DFT results

| formula | space group | case | functional | remark | me* [m_0] |
|---|---|---|---|---|---|
| Ga3AlP4 | Amm2, no. 38 | P = 6 GPa | PBE+D3 | doubtful | 0.43 |